* pseudomorphic Zr film on the bare MgO(100) surface, 1-ML overlayer: r²SCAN+rVV10 work function 4.09 eV, nearest-neighbour distance between first-layer atoms and substrate O atoms 2.33 Å, magnitude of the Hirshfeld spin moment per top-layer atom 0.73 Bohr magnetons, εd − EF (top layer) 1.26 eV
* TiSi(210) slab (bulk axes b < c < a) with a layer of Ti adatoms on its Si-terminated surface, 0.97 nm² of surface per periodic cell: rev-vdW-DF2 (remark: lies above a mixture of thinner and denser layers in rev-vdW-DF2; the program warned about an electronic state) work function at an adsorbate density of 12.3 nm⁻² 4.25 eV, average Bader charge per adsorbate at a coverage of 12.3 nm⁻² 0.27 e